| Formula | Symmetry | System | Theory | Remark | Result |
|---|---|---|---|---|---|
| diamond cubic silicon | Fd$\bar{3}$m | Zn–Al complex (Zn$_{\mathrm{Si}}$–Al$_{\mathrm{Si}}$), spin state with total moment 1 μB for defect charge 0 and 0 μB for defect charge -1 | DD-r²SCAN | depends on the cell's size; such values missed their lab check | classical (Franck-Condon) emission energy for radiative electron capture at charge 0 0.90 eV; optical ionization energy (vertical) for electron detrapping from charge -1 0.97 eV; vertical transition energy for radiative hole capture, initial charge state -1 0.18 eV; E$_{opt}$ (vertical), hole photoionization to the valence band from charge 0 0.25 eV |
| monoclinic hafnium oxide | P2$_{1}$/c | Y–Sn complex (Y$_{\mathrm{Hf}}$–Sn$_{\mathrm{Hf}}$), most favourable atomic arrangement for each defect charge | DD-r²SCAN | not checked against measurements | defect relaxation volume in charge state -1 at E$_{F}$ = E$_{VBM}$ 8.7 Å3; relaxation volume in charge state -1 with the Fermi level at the conduction band minimum 7.4 Å3; change in formation energy per unit tensile biaxial strain in the (001) plane for charge state -1 with the Fermi level at the valence band maximum -118 meV/%; dE_f/dε (uniaxial stress ∥ [100], tensile ε > 0, q = -1, E$_{F}$ = E$_{VBM}$) -91 meV/% |
| zinc-blende BP | F-43m | H on P's site, charge -1, 1 unpaired electron, H relaxed off the site | PBEsol | from a small supercell, whose images affect the defect strongly | on-site force constant of H along the softest direction 2.3 eV/Å²; intermediate principal on-site spring constant k$_{mid}$ of hydrogen 2.6 eV/Å²; H self-force constant along the stiffest principal axis 23.2 eV/Å² |
| 4H-silicon carbide | P6$_{3}$mc | N–Cl complex (N$_{\mathrm{i}}$–Cl$_{\mathrm{C}}$), 4H polytype, charge -1, spin 1/2, on the hexagonal site of C, about Cs symmetry, nucleus: C with 4 Si at 1.83 to 1.90 Å, 1.9 Å from the atom with the most spin, mean of 3 alike | HSE06 | - | isotropic ¹³C hyperfine coupling constant 54.1 MHz; b(¹³C) (where A∥ = a + 2b) 4.62 MHz; Voronoi spin population of the atom 0.058 electrons; site-projected net spin of s character (PAW sphere) 0.008 electrons; p-orbital spin population in the atom's PAW sphere 0.024 electrons |